Computed values

The band of the Hf-F stretch of F bonded to Hf and Mo (the higher in wavenumber of 2 such; 2 modes per cell) at the reacting site before the step O-MoF5* + H2O → O-MoF4(OH)* + HF (earlier: MoF6 binds at O-H and loses F as HF) on hydroxylated monoclinic HfO2(-111) with terminal and bridging OH densities of 2.3 and 2.3 nm⁻² respectively (1.3 nm² surface cell) was studied in GGA-PBEsol (remark: other bonds also changed, which the equation doesn't show), where its ⟨d⟩ of the stretching bonds equals 2.078 angstrom. Within binary-encounter-Bethe (BEB) theory on G0W0 levels//ωB97X-D3(BJ), gaseous WCp2 (name: bis(cyclopentadienyl)tungsten) (remark: not checked against measurements) is found to have a maximum total ionisation cross section by electron impact of 33.0 Å² and an electron kinetic energy at the ionisation cross-section peak (E_peak) of 66 eV. The reaction SH* → S* + H* (decomposition of an adsorbed fragment; the group's H moves to a surface As atom that is three or more bonds from its site, and its S atom bonds to a surface In atom that is two bonds from its site) at two bonded surface atoms (In-SH and As-H) on InAs (110) surface, otherwise clean (1.57 nm² supercell) was studied in transition-state theory on ωB97M-V//r2SCAN+rVV10 (remark: r2SCAN+rVV10 missed its lab check on barriers), where its log₁₀ of the first-order rate constant for barrier crossing at 400 °C, in s⁻¹ equals 2.5, its log₁₀ of the first-order rate constant for barrier crossing at 550 °C, in s⁻¹ equals 4.1 and its log₁₀ of the first-order rate constant for barrier crossing at 700 °C, in s⁻¹ equals 5.2. Within r²SCAN, an N-vacancy–2H complex near the interface of an Al2O3 overlayer on GaN(0001) (0.9 Å from the Al2O3/N-face GaN(000-1) interface (interface 2), on the GaN side) (remark: one site in one model; shallow levels aren't counted; the passivant doesn't stay bonded at the defect; includes a wider rearrangement of the stack; the defect moves or rebonds away from this site) is found to have a lowest-energy charge state with the Fermi level at the GaN valence band edge of 5 e and a q (EF at GaN CBM) of 1 e. Rhenium at the silicon position (Re_Si) in beta-silicon nitride (charge +1, spin 1, about Cs symmetry, nucleus: Si with 4 N at 1.71 to 1.74 Å, 3.01 Å from the atom with the most spin, mean of 2 alike) was studied in DD-PBE0 on HSE06 geometries (remark: the isotropic part lacks core polarization), where its ²⁹Si a_iso equals -10.3 MHz and its ²⁹Si anisotropic hyperfine parameter b (with A∥ = a + 2b) equals -1.20 MHz. Within PBEsol on r2SCAN+rVV10 geometries, a free-standing (101) film of 6 cation layers cut from tetragonal (P42/nmc) Hf0.5Zr0.5O2 (indexed on a 3.6 × 3.6 × 5.2 Å cell, Hf and Zr in alternate planes, with 2 H2O taken up on each face, doped with 2 La for Hf and 1 O vacancy per 45 Å² cell, dopants in the middle layers) (remark: not checked against measurements; the doped film is only metastable; sensitive to the arrangement of H; its sign can depend on which middle layer the dopants took) is found to have a vacuum-level step of the doped film minus that of the undoped film (each as the originally higher-level face minus the other) of -0.03 eV. 3C-SiC (F-43m) with Tl on 6.25% of the C sites (3.0×10²¹ cm⁻³) (periodic array of neutral dopants, at the undoped r2SCAN lattice, no spin-orbit coupling) was studied in TASK on r2SCAN geometries (remark: not checked against measurements; the valence band edge is ill-defined), where its theoretical centroid of the majority-spin Tl p-derived in-gap level, measured from the valence band maximum equals 1.58 eV, its theoretical bottom of the majority-spin Tl p level in the gap above the valence band edge equals 1.04 eV, its theoretical E_top(Tl p, majority spin, in gap) − E_VBM equals 2.08 eV, its fractional occupation of the in-gap Tl p level in the majority spin channel equals 85 % and its on-site Tl contribution to the majority-channel Tl p state in the forbidden gap equals 32 %. A nitrogen–zirconium defect pair (N_O–Zr_La) in A-type lanthana (ground-state structure at each charge state q) was studied in r²SCAN (remark: not checked against measurements), where its relaxation volume for q = +3, EF at the VBM equals 4.7 Å^3 and its relaxation volume of the defect with charge +3, electron chemical potential at the CBM equals 5.5 Å^3.